With PET-OMAD-S (machine-learned potential), we obtain for the (112̄0) facet of BiSb in R3m (6.7-Å-thick slab) a surface formation energy of 0.59 J m-2.
With DFT (PBE), we obtain for the (100) facet of MoRuGe₂ in P2₁ (9.8-Å-thick slab) (remark: doubtful: it includes the strain energy of another functional's geometry) a surface formation energy of 1.97 J m-2.
Calculations on the (101̄0) facet of AuCuSn₂ in P3̄m1 (3.7-Å-thick slab) with DFT (PBE) yield a surface formation energy of 0.51 J m-2.
Calculations on the (101̄0) facet of LiTlGe in P6₃mc (11.7-Å-thick slab) with MACE-MPA-0 (machine-learned potential) yield a surface formation energy of 0.31 J m-2.
With DFT-LDA, we obtain for the (100) facet of Ga₂S₃ in Imm2 (9.1-Å-thick slab) a surface formation energy of 0.62 J m-2.
Calculations on the (101̄0) facet of MoAl₅ in P6₃22 (8.5-Å-thick slab) with r2SCAN meta-GGA (remark: doubtful: it includes the strain energy of another functional's geometry) yield a surface formation energy of 2.08 J m-2.
With SevenNet-0 (machine-learned potential), we obtain for the (112̄0) facet of GaAlPSb in R3m (4.1-Å-thick slab) a surface formation energy of 0.37 J m-2.
Calculations on the (110) facet of half-Heusler NbFeSb (4.2-Å-thick slab) with PBEsol+U (remark: doubtful: it includes the strain energy of another functional's geometry) yield a surface formation energy of 2.04 J m-2.
Calculations on the (110) facet of Li₂AgCd in F4̄3m (4.6-Å-thick slab) with DFT (PBE) (remark: doubtful: it includes the strain energy of another functional's geometry) yield a surface formation energy of 0.67 J m-2.
With DFT (PBE), we obtain for the (100) facet of Co₂Al₅ in C2/m (11.1-Å-thick slab) (remark: doubtful: it includes the strain energy of another functional's geometry) a surface formation energy of 1.49 J m-2.
Calculations on the (001) surface of Ni3Al4 in C2/m (9.1 Å film) with vdW-DF-cx yield a surface formation energy of 1.86 J m-2.
With MACE-MPA-0 (machine-learned potential), we obtain for the (010) facet of columbite TiO₂ (11.2-Å-thick slab) a surface formation energy of 0.75 J m-2. When TiO2 (rutile, P42/mnm) is measured, the mean surface energy is 2.2 J/m² (anhydrous surface).
Calculations on the (100) facet of TiNiGe₂ in Pmn2₁ (7.7-Å-thick slab) with MACE-MPA-0 (machine-learned potential) yield a surface formation energy of 1.24 J m-2.
With PET-OMat-S (machine-learned potential), we obtain for the (112̄0) facet of TiCrC₂ in R3̄m (8.8-Å-thick slab) a surface formation energy of 2.50 J m-2.
With revPBE+D3(BJ), we obtain for the (001) facet of rock salt NaF in Fm3̄m (9.3-Å-thick slab) a surface formation energy of 0.59 J m-2.
With PET-MAD-S 1.6 (machine-learned potential), we obtain for the (100) facet of WGeSi in I4mm (6.6-Å-thick slab) a surface formation energy of 2.45 J m-2.
Calculations on the (101̄0) facet of wurtzite AlN (13.5-Å-thick slab) with rSCAN (remark: doubtful: it includes the strain energy of another functional's geometry) yield a surface formation energy of 2.39 J m-2.
Calculations on the (100) facet of WMoSi₄ in C2/m (3.9-Å-thick slab) with DFT (PBEsol) yield a surface formation energy of 2.65 J m-2.
With PBE+D3, we obtain for the (101̄1) facet of AgAl in R3̄m (7.7-Å-thick slab) (remark: doubtful: it includes the strain energy of another functional's geometry) a surface formation energy of 1.26 J m-2.
Calculations on the (001) facet of LuNbO₄ in P2₁ (16.0-Å-thick slab) with LAK (remark: doubtful: it includes the strain energy of another functional's geometry) yield a surface formation energy of 2.12 J m-2.
With MACE-MPA-0 (machine-learned potential), we obtain for the (111) facet of Co in Fd3̄m (5.6-Å-thick slab) a surface formation energy of 2.45 J m-2. Experiment gives Co (phase not stated) a mean surface energy of 2.282 J/m² (high temperature, printed temperature unit doubtful).
With DFT (PBEsol), we obtain for the (001) surface of B20 NiSi in P213 (4.5 Å film) a surface formation energy of 1.19 J m-2.
Calculations on the (110) facet of β-GaAlO₃ (11.6-Å-thick slab) with DFT-LDA (remark: doubtful: it includes the strain energy of another functional's geometry) yield a surface formation energy of 2.34 J m-2.
Calculations on the (110) facet of orthorhombic tridymite (SiO₂) in C222₁ (4.4-Å-thick slab) with PBEsol+D3 (remark: doubtful: it includes the strain energy of another functional's geometry) yield a surface formation energy of 0.61 J m-2. In experiments on SiO2 (amorphous), the mean surface energy is 0.259 J/m² (296 K, surface enthalpy, dried precipitated silica gel, heat of solution calorimetry).